First-principles data

1. R32 Ni3Se2(10-11) on P42/mnm SnO2(100), fit 2: r²SCAN+rVV10 shortest film–substrate distance 1.93 Å, potential step due to the interface dipole -1.59 eV
2. Pnnm Ti2Se(010) on Pm-3m RbAu(110): r²SCAN+rVV10 shortest film–substrate distance 2.63 Å
3. body-centered cubic W(110) grown on BaF2(111), coincidence cell 2: r²SCAN+rVV10 shortest film–substrate distance 2.08 Å, potential step due to the interface dipole 1.40 eV
4. Mo2C(010) grown on Li3Sb(111): r²SCAN+rVV10 shortest film–substrate distance 2.02 Å